Computed values

| formula | system | method | remark | ¹⁷O NMR quadrupolar coupling parameter C_Q [MHz] |
|---|---|---|---|---|
| InGaZnO4 (amorphous) | O atom (bonded to 2 In, 1 Ga and 1 Zn; 2.95 Å from the defect) at an O vacancy (charge +2; the missing O was bonded to 2 In and 2 Ga; nearest metals Ga at 2.2 Å, In at 2.3 Å, Ga at 2.3 Å, In at 2.7 Å and Zn at 3.0 Å) | LAK on r²SCAN geometries | such values missed their lab check; a learned potential made the glass; includes a lasting rearrangement of the glass | 1.34 |
| amorphous multicomponent oxide with In, Ga and Zn cations in a mole ratio of 1:3:2 | O atom (bonded to 2 In and 1 Ga; 3.25 Å from the defect) at interstitial H (charge -1; as H on metal; nearest metals Zn at 1.7 Å, In at 1.8 Å, Ga at 2.8 Å, In at 3.2 Å and Zn at 3.2 Å) | LAK on r²SCAN geometries | such values missed their lab check; a learned potential made the glass; the structure isn't a minimum in HSE06; usually not the lowest form at this charge | 5.46 |
| amorphous multicomponent oxide with In, Ga and Zn cations in a mole ratio of 3:1:2 | O atom (bonded to 3 In and 1 Ga at 1.89 to 2.37 Å), defect-free, melt-quenched sample 2 | HSE06 on r²SCAN geometries | such values missed their lab check; a learned potential made the glass; the sign means little, as η is near 1 | 2.40 |